Simulation summary

Crystal; Symmetry; Functional; Formation energy from the elements [eV per atom]; lab value
rhombohedral ordered Sc2Mg0.5Zn0.5Ag; R-3m, #166; DFT (r2SCAN); -0.2; -
CaAu4Ga2; I4/mmm; DFT (r2SCAN); -0.4; -
NaAgPb2Cl6; R3; r2SCAN+rVV10; -1.4; -
monoclinic Al7Zn2Cr2; C2/m, #12; DFT (r2SCAN); -0.1; -
orthorhombic MoCa2BaN4; Pmn21, #31; DFT (r2SCAN); -1.1; -
tetragonal Al2Dy3; P42/mnm, #136; DFT (r2SCAN); -0.4; -
SrMgIrZn2; P4/mmm; DFT (r2SCAN); -0.3; -
monoclinic FrTaP2O8; C2/m, #12; DFT (r2SCAN); -2.7; -
monoclinic SiO2 (silicon(IV) oxide); C2/m, #12; DFT (r2SCAN); -3.0; SiO2 (α-tridymite): formation enthalpy = -909.06 kJ/mol, or -3.1406 eV/atom (298 K)
Cs3Sr2PaTe6; C2/m; r2SCAN+rVV10; -1.5; -
monoclinic InNi4Y4; C2/m, #12; DFT (r2SCAN); -0.4; -
orthorhombic GaMg; Cmcm, #63; DFT (r2SCAN); -0.2; GaMg (I41/a): formation enthalpy = -26 kJ/mol (referred to solid Mg and solid Ga)